{"compound": "ZrOS(110)/BaSnO3(110) heterostructure", "method": "r²SCAN+rVV10 with HSE06 band edges", "valence band offset ΔEv (positive if lower in the substrate) [eV]": 1.64, "conduction band offset ΔEc (positive if lower in the substrate) [eV]": 2.53}
{"compound": "OsAl2(001)/NaF(100) heterostructure, fit 2", "method": "r²SCAN+rVV10 with HSE06 band edges", "valence band offset ΔEv (positive if lower in the substrate) [eV]": 7.02, "conduction band offset ΔEc (positive if lower in the substrate) [eV]": -0.784}
{"compound": "Na3P(10-11)/CuGaS2(101) heterostructure", "method": "r²SCAN+rVV10 with HSE06 band edges", "valence band offset ΔEv (positive if lower in the substrate) [eV]": 1.05, "conduction band offset ΔEc (positive if lower in the substrate) [eV]": 0.0265}
{"compound": "hexagonal GaN(0001)A/YOF(0001) heterostructure", "method": "r²SCAN+rVV10 with HSE06 band edges", "valence band offset ΔEv (positive if lower in the substrate) [eV]": 0.413, "conduction band offset ΔEc (positive if lower in the substrate) [eV]": -3.05}
{"compound": "SmSF(001)/tetragonal BaTiO3(100) heterostructure", "method": "r²SCAN+rVV10 with HSE06 band edges", "remark": "4f levels left out", "valence band offset ΔEv (positive if lower in the substrate) [eV]": 0.0893, "conduction band offset ΔEc (positive if lower in the substrate) [eV]": -1.16}
{"compound": "CaCl2(010)/BaSnO3(100) heterostructure", "method": "r²SCAN+rVV10 with HSE06 band edges", "valence band offset ΔEv (positive if lower in the substrate) [eV]": 0.171, "conduction band offset ΔEc (positive if lower in the substrate) [eV]": 4.63}
{"compound": "R-3m Bi2Te3(0001) on P4/nmm BiOF(001)", "method": "r²SCAN+rVV10 with HSE06 band edges", "valence band offset ΔEv (positive if lower in the substrate) [eV]": 1.90, "conduction band offset ΔEc (positive if lower in the substrate) [eV]": -2.04}
{"compound": "CaIn2P2(0001)/hexagonal MoTe2(0001) heterostructure", "method": "r²SCAN+rVV10 with HSE06 band edges", "valence band offset ΔEv (positive if lower in the substrate) [eV]": 0.669, "conduction band offset ΔEc (positive if lower in the substrate) [eV]": 0.602}
{"compound": "SrGeO3(10-1)/TiO2(110) (P42/mnm) heterostructure", "method": "r²SCAN+rVV10 with HSE06 band edges", "valence band offset ΔEv (positive if lower in the substrate) [eV]": -1.15, "conduction band offset ΔEc (positive if lower in the substrate) [eV]": 0.749}
{"compound": "SrMg2As2(0001)/ZnSe(110) heterostructure", "method": "r²SCAN+rVV10 with HSE06 band edges", "valence band offset ΔEv (positive if lower in the substrate) [eV]": 0.396, "conduction band offset ΔEc (positive if lower in the substrate) [eV]": -0.0877}
{"compound": "Cu2O(111)/BaHCl(001) heterostructure", "method": "r²SCAN+rVV10 with HSE06 band edges", "valence band offset ΔEv (positive if lower in the substrate) [eV]": 1.31, "conduction band offset ΔEc (positive if lower in the substrate) [eV]": -1.17}
{"compound": "Fm-3m LiH(100) on Pm-3m SrTiO3(100)", "method": "r²SCAN+rVV10 with HSE06 band edges", "valence band offset ΔEv (positive if lower in the substrate) [eV]": 1.82, "conduction band offset ΔEc (positive if lower in the substrate) [eV]": 2.44}
{"compound": "GeS(100)/WSe2(0001) heterostructure", "method": "r²SCAN+rVV10 with HSE06 band edges", "valence band offset ΔEv (positive if lower in the substrate) [eV]": -0.0145, "conduction band offset ΔEc (positive if lower in the substrate) [eV]": 0.259}
{"compound": "I-42d CdSnAs2(100) on Pm-3m BaSnO3(110), fit 3", "method": "r²SCAN+rVV10 with HSE06 band edges", "valence band offset ΔEv (positive if lower in the substrate) [eV]": 3.03, "conduction band offset ΔEc (positive if lower in the substrate) [eV]": 0.636}
{"compound": "KBr(100)/GaF3(10-14) heterostructure", "method": "r²SCAN+rVV10 with HSE06 band edges", "valence band offset ΔEv (positive if lower in the substrate) [eV]": 3.80, "conduction band offset ΔEc (positive if lower in the substrate) [eV]": 1.55}
{"compound": "Na2PtO2(001)/Ge(110) heterostructure", "method": "r²SCAN+rVV10 with HSE06 band edges", "valence band offset ΔEv (positive if lower in the substrate) [eV]": -0.826, "conduction band offset ΔEc (positive if lower in the substrate) [eV]": 1.69}